First-principles data

| Crystal | Functional | Remark | Result |
|---|---|---|---|
| tetragonal ZrO2 (100) with an orthorhombic GeS (001) overlayer | r²SCAN+rVV10 | - | work of separation 1.06 J/m²; shortest distance across 1.87 Å; interface dipole 0.695 eV |
| monoclinic ZrO2 (11-1) with a cubic PbTe (100) overlayer | r²SCAN+rVV10 | - | work of separation 0.505 J/m²; shortest distance across 2.29 Å; interface dipole -0.0476 eV |
| cubic AgBr (100) with a cubic MgS (100) overlayer | r²SCAN+rVV10 | - | work of separation 0.435 J/m²; shortest distance across 2.70 Å; interface dipole -1.03 eV |
| TiO2 (101) (P4_2/mnm) with a trigonal PbSb2O6 (11-20) overlayer | r²SCAN+rVV10 | - | work of separation 1.38 J/m²; shortest distance across 1.93 Å; interface dipole -0.266 eV |
| cubic HfN (100) with a W (100) (Im-3m) overlayer, fit 2 | r²SCAN+rVV10 | - | work of separation 3.23 J/m²; shortest distance across 2.47 Å; contact potential 2.01 eV |
| tetragonal FeGa3 (001) with a cubic NdTe (100) overlayer | r²SCAN+rVV10 | this method failed a lab check: work of separation | work of separation 1.43 J/m² |
| orthorhombic Ir3Si4 (100) with a tetragonal Sn (100) overlayer | r²SCAN+rVV10 | - | work of separation 1.94 J/m²; shortest distance across 2.73 Å; contact potential -0.683 eV |
| cubic Cu (111) with a hexagonal Y5Si3 (0001) overlayer | r²SCAN+rVV10 | - | work of separation 2.60 J/m²; shortest distance across 2.39 Å; contact potential -1.11 eV |